- clean Si(001)-2×1, with its top layer of Ge, neutral Te atom on Si's site, 2.36 nm² cell: HSE06-D3(BJ)//r²SCAN+rVV10 (remark: r2SCAN+rVV10 missed its lab check; includes a rearrangement of the surface; its electronic state is in doubt; may include the trapping of the dopant's carrier) segregation energy from the ninth atomic layer to the third atomic layer (under a dimer row) (negative if favourable) -1.09 eV, segregation energy from the ninth atomic layer to the fourth atomic layer (under a dimer row) (negative if favourable) -1.13 eV